According to HSEsol, a (11-20) slab of CoPdNi4 in #156 (6.3 Å film) (remark: doubtful: the run may have ended in a false, metastable or unconverged electronic or spin state) has an electronic density of states near the Fermi level (within about 0.2 eV) of 0.195 states/eV per atom, a spin polarisation in the vicinity of the Fermi level of -10.65 % and a largest on-site spin moment of 2.251 μ_B. According to GGA-PBEsol, ZrCoNiZn in #216 has a lowest zone-center optical phonon frequency (negative if imaginary) of 160.1 cm⁻¹. At the r²SCAN level, the (110) surface of Co2Pt2NiAl in P4mm (3.8 Å film) (remark: doubtful) shows a total magnetic moment per atom of 0.8 μB per atom. According to GGA-PBEsol, the (010) surface of MnFe3Co in Cm (5.9 Å film) has a total magnetic moment per atom of 2.1 μB per atom. At the MACE-MPA-0 (machine-learned potential) level, LiNbO3-type MgTiO3 in #161 shows a polycrystalline shear modulus in the Voigt-Reuss-Hill approximation of 75.82 GPa, an isotropic Young's modulus in the Voigt–Reuss–Hill (VRH) scheme of 195.6 GPa, a C11 of 296.8 GPa, a C12 of 116.6 GPa, a C13 of 83.88 GPa and a C33 of 245.8 GPa. At the LDA level, La3Pt2Si4 in #12 (remark: doubtful: it includes the strain energy of another functional's geometry) shows a ΔE_f of -1.0 eV atom⁻¹. At the r²SCAN level, MnCoZn2 in #47 shows an electronic density of states near the Fermi level (within about 0.4 eV) of 0.462 states/eV per atom, a spin polarisation in the vicinity of the Fermi level of -41.65 % and a largest on-site spin moment of 3.418 μ_B. At the r2SCAN+SOC level, Pt substituting for Hg in Hg2Mo2O7 in P2/c (1 in 8) (remark: doubtful: it includes the strain energy of another functional's geometry) shows a ΔE_sub of 1.4 eV. According to r²SCAN, the neutral molybdenum vacancy (V(Mo)) in NbMoSi in #62 (24-atom cell) has a mean radial shift ⟨Δr⟩ of the defect's first neighbours (negative if inward) of -0.062 Å and a maximum host-atom displacement of 0.234 Å. At the HSE level, In3SbTe2 in P-3m1 shows a theoretical E_g of 0.0 eV. According to r²SCAN, stannite-type CuMn2InSe4 in #121 has a largest on-site spin moment of 4.354 μ_B. At the HSE level, a (10-10) slab of hcp Ba in #194 (11.3 Å film) shows a WF of 2.4 eV. As measured, Ba (bcc, Im-3m) has a work function of 2.5 eV (photoelectric). At the GGA-PBEsol level, Na substituting for Ba in Rb2BaO2 in C2/m (1 in 7) shows a ΔE_sub of 3.8 eV. According to GGA-PBEsol, carbon at the nitrogen position (C(N)) in TiTaN in #156 (1 in 9) has a ΔE_sub of 1.7 eV. At the HSE level, Sc2RuSn in #123 (remark: doubtful: it includes the strain energy of another functional's geometry) shows a ΔE_f of -0.7 eV atom⁻¹. At the r²SCAN level, a (100) slab of SrMg2Sn2 in #129 (7.1 Å film) shows an ionization potential of 3.1 eV. According to N12, the neutral molybdenum vacancy (V(Mo)) (site 2 of 3) in NbMo3SSe7 in #156 (36-atom cell) has an electronic density of states near the Fermi level (within about 0.4 eV) of 0.426 states/eV per atom. At the optPBE-vdW level, a (100) film of CaCuAl (about 14 Å thick (on the ordered crystal's own axes)) shows a WF of 4.0 eV. According to HSE, a (11-20) slab of Co3PtNi2 in #156 (3.8 Å film) has a theoretical E_g of 0.0 eV. According to rev-vdW-DF2, neutral antisite tin on the selenium sublattice (Sn(Se)) in Janus SnSSe in #156 (27-atom cell) has a theoretical energy gap between occupied and unoccupied states of 0.000 eV. At the HSE level, TaNbW2Mo4 in #10 shows a mean atomic volume of 16 Å³/atom. At the PET-OMat-S (machine-learned potential) level, BaSrNi2Pb6 in #38 shows a polycrystalline shear modulus in the Voigt-Reuss-Hill approximation of 15.31 GPa, an isotropic Young's modulus in the Voigt–Reuss–Hill (VRH) scheme of 41.24 GPa, a highest phonon frequency at q = 0 for the cell used in the calculation of 175.4 cm⁻¹, an isotropic Poisson ratio (VRH) of 0.347, a v_L (polycrystal) of 2.659 km s⁻¹ and a polycrystalline shear wave velocity of 1.288 km s⁻¹. According to r2SCAN-L, a (10-10) slab of Ag5Al in #189 (8.6 Å film) (remark: doubtful) has an electronic density of states near the Fermi level (within about 0.2 eV) of 0.387 states/eV per atom. According to r2SCAN+D3(BJ)-ATM, neutral antisite yttrium on the indium sublattice (Y(In)) (site 1 of 3) in Y2Sc3In3N8 in #115 (32-atom cell, from the pure elements) has a defect formation enthalpy ΔH_f of -4.2 eV.